amorphous Ga-Zn mixed oxide with a molar Ga-to-Zn ratio of 1:5, nearest metal to an H on metal at an O vacancy holding one H (charge -1; with two electrons trapped on metals) by HSE06 ΔSCF on r²SCAN geometries (remark: not checked against measurements; a learned potential made the glass; some sites may ionize in a larger cell; most sites are probably less stable than at charge +1) → 1σ spread of the Zn 2p core-level binding-energy shift over 5 sites where that atom is Zn 0.34 eV
amorphous In-Zn mixed oxide with a molar In-to-Zn ratio of 1:3, metal atom (of those within 4 Å) whose 1s level changes most at an O vacancy (charge +2) by LAK ΔSCF on r²SCAN geometries (remark: not checked against measurements; a learned potential made the glass; some sites include a lasting rearrangement of the glass) → 1σ spread of the Zn 2p core-level binding-energy shift over 15 sites where that atom is Zn 0.21 eV
amorphous InGaZnO4 (cooled at 270 K/ps), metal with a share of the trapped electrons at an O vacancy holding one H (charge -1; with two electrons trapped on metals) by LAK ΔSCF on r²SCAN geometries (remark: not checked against measurements; a learned potential made the glass; most sites may ionize in a larger cell; most sites include a lasting rearrangement of the glass; most sites are probably less stable than at charge +1) → 1σ spread of the Zn 2p core-level binding-energy shift over 9 sites where that atom is Zn 0.30 eV
amorphous Ga-Zn mixed oxide with a molar Ga-to-Zn ratio of 2:1, metal atom (of those within 4 Å) whose 1s level changes most at an O vacancy (charge +2) by LAK ΔSCF on r²SCAN geometries (remark: not checked against measurements; a learned potential made the glass; some sites include a lasting rearrangement of the glass) → 1σ spread of the Zn 2p core-level binding-energy shift over 4 sites where that atom is Zn 0.44 eV
amorphous Ga-Zn mixed oxide with a molar Ga-to-Zn ratio of 1:1, metal atom (of those within 4 Å) whose 1s level changes most at an O vacancy (charge +2) by LAK ΔSCF on r²SCAN geometries (remark: not checked against measurements; a learned potential made the glass; some sites include a lasting rearrangement of the glass) → 1σ spread of the Zn 2p core-level binding-energy shift over 6 sites where that atom is Zn 0.47 eV
amorphous In-Zn mixed oxide with a molar In-to-Zn ratio of 1:2, nearest metal to an H on metal at an O vacancy holding one H (charge +1) by r²SCAN ΔSCF (remark: not checked against measurements; a learned potential made the glass; some sites include a lasting rearrangement of the glass) → 1σ spread of the Zn 2p core-level binding-energy shift over 5 sites where that atom is Zn 0.20 eV
amorphous In-Zn oxide (In:Zn = 1:1), nearest metal to an H on metal at interstitial H (charge -1) by LAK ΔSCF on r²SCAN geometries (remark: not checked against measurements; a learned potential made the glass; some sites may ionize in a larger cell; some sites include a lasting rearrangement of the glass; most sites probably have a lower form) → 1σ spread of the Zn 2p core-level binding-energy shift over 10 sites where that atom is Zn 0.29 eV
a-In–Ga–Zn–O with cation ratio In:Ga:Zn = 3:1:1, nearest metal to an H on metal at an O vacancy holding one H (charge -1; with two electrons trapped on metals) by HSE06 ΔSCF on r²SCAN geometries (remark: not checked against measurements; a learned potential made the glass; most sites may ionize in a larger cell; most sites are probably less stable than at charge +1) → 1σ spread of the Zn 2p core-level binding-energy shift over 5 sites where that atom is Zn 0.49 eV